Ti2Ir in I4/mcm by AM05 (remark: without LO-TO splitting) -> highest Γ-point phonon frequency 275 1/cm
tialite (TiAl2O5) by MACE-MPA-0 (machine-learned potential) -> E_form -3.2 eV per atom [experimental value: formation enthalpy -2625.5 kJ/mol (298 K)]
Ga2In2SSe3 in Pm, #6 by r2SCAN+D4 -> m_e* 0.18 m₀
ordered MgTe0.75S0.25 in P-43m, #215 by DFT-PBEsol -> cell volume per atom 30 Å³/atom
Cu2LiSbS4 in I-42m, #121 by DFT-HSE06 (remark: doubtful: it includes the strain energy of another functional's geometry) -> ΔH_mix relative to Cu3SbS4 (I-42m) and Li3SbS4 (I-42m) -5.623 meV atom⁻¹
Ga2BaSi2 in P-3m1, #164 by DFT-r2SCAN -> DOS near E_F (about ±0.2 eV) 0.181 states/eV per atom, directionally averaged bare plasma frequency 2.469 eV, in-plane Drude plasma frequency 2.696 eV, ħω_p,c 1.935 eV, ρ × λ (directional average) 49.62 10⁻¹⁶ Ω m², bulk resistivity × MFP, basal plane 44.08 10⁻¹⁶ Ω m²
InYSe3 in R3c, #161 by DFT-PBEsol -> E_form -1.1 eV per atom
Pt3La4O8 in I4/mmm, #139 by DFT-r2SCAN -> theoretical density 9.405 g/cm3, mean nearest-neighbour (NN) spacing 2.232 Å, unit-cell parameter a 4.151 Å, lattice parameter c 26.00 Å, mean distance d_avg of the 4 nearest atoms from the Pt site 2.078 Å
Cd2Pb2STe3 in P3m1 by DFT-HSE06 -> m_e* 0.48 m₀
Sn2HfS6 in R-3, #148, at 2 GPa by r2SCAN+D3(BJ) (remark: without LO-TO splitting) -> highest Γ-point phonon frequency 341 1/cm
ZnAgRbS2 in C2/c, #15 by MS0 -> m_e* 0.23 m₀
Pb2AcLiSe4 in I4/mmm, #139 by DFT-PBEsol (remark: without LO-TO splitting) -> highest Γ-point phonon frequency 160 1/cm